Computed values

| compound | symmetry | case | method | result |
|---|---|---|---|---|
| TiHfGaAl | Pmmm | on the lattice of TiNbGaAl | HISS | density of states within about 0.2 eV of the Fermi level 0.409 states/eV per atom; mean Fermi velocity 6.110 10⁵ m/s |
| KMgCuSe2 | P2/c | under 2 GPa pressure | PBEsol | volume 23.3 Å³ per atom |
| TiAuAl | F-43m | - | HSE06 | calculated band gap 1.11 eV |
| Sc6Al2CN | Fm-3m | uniaxial strain ε = +2.4% along [111] | r2SCAN | resistivity from phonons at 300 K (in the basal plane) 22.90 μΩ cm; resistivity from phonons at 300 K (along c) 22.50 μΩ cm; electron-phonon coupling constant λ 0.106; electrons' mean free path at 300 K 14.12 nm |